Calculated properties

We ran DFT-HSE06 on Al substituting for Sn in Sr2CaSnTe4 (P2/m) (1 in 4) and found that its substitution energy is 0.81 eV.

When a Zn substitutional on Co in RuCo2PtAl4 (No. 12) (1/8 substitution) is calculated with vdW-DF (remark: doubtful: it includes the strain energy of another functional's geometry), the substitution energy is 1.02 eV.

We ran SevenNet-l3i5 (machine-learned potential) on a Pt substitutional on Ni (site 1 of 2) in Ni6CuGe (No. 187) (1/18 substitution) and found that its substitution energy is -0.16 eV.

When a Sb substitutional on Sn (site 2 of 3) in SnGe (No. 2) (1/12 substitution) is calculated with DFT-HSE06, the substitution energy is 0.54 eV.

We ran DFT-HSE06 on a Lu substitutional on Sr in SrCaN4 (No. 5) (1/4 substitution) and found that its substitution energy is -0.58 eV.

We ran r2SCAN+SOC on an Ag substitutional on Pt (site 2 of 3) in monoclinic Pt3Si (1/24 substitution) (remark: doubtful: it includes the strain energy of another functional's geometry) and found that its substitution energy is 0.97 eV.

When a Cd substitutional on Ag (site 2 of 2) in Ag3SnSe4 (No. 121) (1/12 substitution) is calculated with DFT-PBEsol, the substitution energy is -1.23 eV.

We ran vdW-DF2 on an Ag substitutional on Zn (site 3 of 3) in SrZn11 (No. 141) (1/22 substitution) (remark: doubtful: it includes the strain energy of another functional's geometry) and found that its substitution energy is -0.05 eV.

When an Al substitutional on Mn in PbMn2O6 (No. 162) (1/6 substitution) is calculated with rev-vdW-DF2 (remark: not the ground state; doubtful: it includes the strain energy of another functional's geometry), the substitution energy is -2.24 eV.

We ran DFT-PBEsol on a F substitutional on O in Sr2ScRuO6 (No. 148) (1/18 substitution) (remark: not the ground state; doubtful: two programs disagree under PBEsol) and found that its substitution energy is -1.34 eV.

We ran DFT-r2SCAN on a Sn substitutional on As in Ba2As (No. 62) (1/8 substitution) and found that its substitution energy is 0.94 eV.

When a Pb substitutional on Sb in Hf4SbAs2P (No. 187) (1/4 substitution) is calculated with optB88-vdW (remark: doubtful: it includes the strain energy of another functional's geometry), the substitution energy is 1.37 eV.

When a Hf substitutional on Ti (site 1 of 2) in Ti2Si2MoC5 (No. 156) (1/8 substitution) is calculated with WC (remark: doubtful: it includes the strain energy of another functional's geometry), the substitution energy is 0.03 eV.

We ran DFT-HSE06 on a Li substitutional on Zn in NbPd5Zn (No. 123) (1/4 substitution) and found that its substitution energy is 0.74 eV.

We ran r2SCAN+SOC on a Mo substitutional on W (site 3 of 3) in V2W3C2N3 (No. 156) (1/12 substitution) (remark: doubtful: it includes the strain energy of another functional's geometry) and found that its substitution energy is -0.26 eV.

When As substituting for Si (site 7 of 11) in Si11C3 (Cm) (1 in 33) is calculated with DFT-r2SCAN, the substitution energy is 0.07 eV.

When a substitutional Bi dopant in hexagonal-diamond germanium (No. 194) (1/48 substitution) is calculated with MS2 (remark: doubtful: it includes the strain energy of another functional's geometry), the substitution energy is 1.22 eV.

When a Si substitutional on In (site 1 of 2) in CdIn2SnO6 (No. 146) (1/6 substitution) is calculated with r2SCAN+SOC (remark: doubtful: it includes the strain energy of another functional's geometry), the substitution energy is -0.62 eV.

When a Cd substitutional on Zn in RuZn4 (No. 87) (1/20 substitution) is calculated with DFT-PBEsol, the substitution energy is 0.61 eV.

When a Sc substitutional on Ti in TiTaCo3Cu (No. 160) (1/4 substitution) is calculated with PET-OMAD-S (machine-learned potential), the substitution energy is 0.05 eV.

We ran DFT-r2SCAN on a Sb substitutional on Si in NiSi (nickel monosilicide) (No. 59) (1/16 substitution) and found that its substitution energy is 2.34 eV.

When Al substituting for Ga (site 1 of 2) in Sr2AgGa3 (Fmmm) (1 in 18) is calculated with DFT-HSE06, the substitution energy is 0.41 eV.

We ran vdW-DF-cx on a Ge substitutional on As (site 2 of 2) in In6PAs2Sb3 (No. 156) (1/6 substitution) (remark: doubtful: it includes the strain energy of another functional's geometry) and found that its substitution energy is 0.81 eV.

We ran DFT-PBEsol on an Au substitutional on Pb (site 3 of 5) in Pb5CdSe3Te3 (No. 25) (1/10 substitution) and found that its substitution energy is 1.32 eV.